CCSD(T)//ωB97X-D3(BJ) run on gas-phase dissociative ionization e⁻ + pyridazine → C4H3N2 (SMILES [c]1ccnnc1) + H⁺ + 2 e⁻ finished: thermochemical threshold energy at 0 K = 18.35 eV
r2SCAN run on polar Pca2₁ phase of ZrO2 with 12.5 cat.% In and compensating vacancies on 3.12% of O sites, stress-free, single Zr28In4O62 special quasirandom structure, collective polarization reversal through the nonpolar tetragonal intermediate (remark: the same calculation in r2SCAN+rVV10 missed its lab check; real films switch at far lower fields) finished: intrinsic coercive field from the path's steepest slope (forward) = 9.8 MV/cm, intrinsic coercive field from the path's steepest slope (backward) = 4.9 MV/cm
r2SCAN run on cubic Nb (space group Im-3m), tin on the niobium sublattice at the γ_us configuration for (110) slip by 1/2[1-11] (remark: not checked against measurements) finished: segregation energy (on the site nearest the fault plane, negative if bound) = 0.054 eV, change in the fault energy per 1% of sites (estimated for a dilute random solution) = 13.9 mJ/m²
r2SCAN ΔSCF run on amorphous InGaZnO4, O atom (neighbours Ga at 1.82 Å (which has 4 O), Zn at 1.93 Å (4 O), In at 2.11 Å (5 O)), defect-free, quenched sample 4 (remark: not checked against measurements; a learned potential made the glass) finished: core-level O 1s binding-energy shift (relative to its element's mean in the defect-free film) = -0.07 eV